According to DFT-HSE06, tetragonal HfCa2O4 (I4/mmm, no. 139) (at 15 GPa) has a C33 of 365.2 GPa, a C44 of 69.51 GPa, a ν_VRH of 0.300, a longitudinal sound velocity v_l (polycrystalline) of 7.447 km/s, a polycrystalline transverse sound velocity of 3.982 km/s and a Debye temperature from elastic constants of 564.8 K.
At the GW (G₀W₀@r2SCAN) level, monoclinic Ca5O4Se (C2/m, no. 12) shows a computed E_g (direct) of 3.570 eV.
According to DFT-r2SCAN, tetragonal Zn2Fe (I4/mmm, no. 139) (spins up-up-down) has a density of states N(E) averaged over approximately E_F ± 0.4 eV of 0.494 states/eV per atom, a near-E_F spin polarization of -12.05 %, a maximum spin magnetic moment on a single atom of 2.768 μB and a total energy with respect to the ferromagnetically initialised state of 276.8 meV per Fe atom.
According to BEEF-vdW, rhombohedral AgCo3Ir (R3m, no. 160) has an E_f of 0.22 eV per atom.
According to rMS-RPBEl, hexagonal ordered Cu5Al0.5In0.5 (P-62m, no. 189) has a density of states N(E) averaged over approximately E_F ± 0.4 eV of 0.280 states/eV per atom.
At the DFT-PBEsol level, Ba2SbAsO6 (Cm) shows an onset energy of strong light absorption (abs. coeff. 10/μm) of 1.466 eV, a 589 nm reflectivity of 17.59 %, a 589 nm refractive index of 2.380, a 589 nm extinction coefficient of 0.358, a 193 nm refractive index of 2.437 and a 193 nm extinction coefficient of 0.803.
At the HSE12 level, monoclinic TaLa4As2Te (P2/m, no. 10) shows a computed VBM–CBM gap of 0.00 eV.
At the PET-OMat-S (machine-learned potential) level, tetragonal Al5CoMoTi3 (P4mm, no. 99) shows a cell volume per atom of 15.1 Å3/atom.
According to r2SCAN-L, orthorhombic ordered Hf2Te0.5S0.5 (Pmma, no. 51) (remark: doubtful: it includes the strain energy of another functional's geometry) has an energy relative to the P-6m2 ordering with 0% unlike pairs of 44.63 meV per atom.
According to DFT-r2SCAN, PbI2 (Pnma) has an average electron effective mass of 0.38 m0.
At the DFT-r2SCAN level, cubic InCuPdZr (F-43m, no. 216) shows a density of 9.104 g/cc, an average nearest-neighbor distance of 2.814 Å, a lattice parameter along the a axis of 6.498 Å and an average distance from the Zr site to its 8 nearest neighbors of 2.814 Å.
At the WC level, trigonal MoNb3C2N2 (P3m1, no. 156) shows a cell volume per atom of 10.5 Å3/atom.
At the MS2 level, rock-salt yttrium nitride (Fm-3m, no. 225) (-0.75% uniaxial strain along [001]) shows a strain-induced change in total energy of 0.906 meV per atom and a uniaxial stress σ (positive in tension) of -2.376 GPa.
According to r2SCAN+rVV10, NaNCO (Cm) has an E_f of -1.04 eV per atom.
According to r2SCAN+D3(BJ), monoclinic C2N4O4S3 (C2/c, no. 15) (-1% biaxial strain in the (001) plane) has a hole effective mass m_h* harmonically averaged over directions of 3.179 m0, a strain-induced change in total energy of 0.246 meV per atom and a mean biaxial stress (tension positive) of -0.271 GPa.
According to WC, IrPdSi (P4/nmm) has a density of states N(E) averaged over approximately E_F ± 0.2 eV of 0.696 states/eV per atom.
At the HISS level, RbF (R3m) (remark: doubtful) shows a hole effective mass m_h* harmonically averaged over directions of 3.514 m0.
According to DFT (LDA), rhombohedral AlCu3Ni3Pt (R3m, no. 160) has a density of states N(E) averaged over approximately E_F ± 0.2 eV of 0.586 states/eV per atom.
According to MACE-MPA-0 (machine-learned potential), ErZr2Ga4 (I4/mmm) has an E_f of -0.59 eV per atom.
At the GFN1-xTB (tight binding) level, orthorhombic GeSi5 (C222, no. 21) shows a cell volume per atom of 22.4 Å3/atom.
According to r2SCAN+rVV10, monoclinic AlPdF6 (C2/m, no. 12) has an E_f of -2.54 eV per atom.
According to DFT (LDA), trigonal TaYN2O (P3_221, no. 154) (remark: doubtful: it includes the strain energy of another functional's geometry) has an E_f of -2.25 eV per atom.
According to mTASK, Mg3Hg2S5 (I-4m2) (on the lattice of Mg3Hg2Se5) has a hole effective mass m_h* harmonically averaged over directions of 0.831 m0.
At the DFT (LDA) level, VPd2Au (P4/mmm) shows a density of states N(E) averaged over approximately E_F ± 0.2 eV of 0.872 states/eV per atom and a Fermi-surface average of v_F of 4.175 10⁵ m/s.
At the DFT-HSE06 level, MgHg2ZnTe4 (Pmm2) (-1% uniaxial strain along [001]) shows a maximum distance from Te to its first-shell neighbors of 2.839 Å and an average lateral strain of 0.386 %.
According to rVV10, C6H8Al2O4 (P-1) has a maximum distance from Al to its first-shell neighbors of 1.950 Å.
According to AM05, MnMoP2 (P63/mmc) has a net magnetization of 0.34 μB per atom.
According to DFT-PBEsol, cubic PbV12As3 (Fm-3, no. 202) has an E_f of -0.33 eV per atom.
According to DFT-r2SCAN, orthorhombic Mn2C (Pnnm, no. 58) (spins 90° spiral) has a density of states N(E) averaged over approximately E_F ± 0.4 eV of 0.678 states/eV per atom and a maximum spin magnetic moment on a single atom of 2.576 μB.
According to SevenNet-l3i5 (machine-learned potential), monoclinic Al4PbBaO8 (Pm, no. 6) has a cell volume per atom of 15.1 Å3/atom.
At the PBEsol+DMFT level, Hf2Co2Zn (Immm) shows a max. long-lived d moment (PM state) of 0.150 μB, a maximum instantaneous local moment of a d shell of 1.413 μB and a mass enhancement m*/m of 1.193.
At the N12 level, tetragonal W7Ta (P4/mmm, no. 123) shows a cell volume per atom of 15.9 Å3/atom.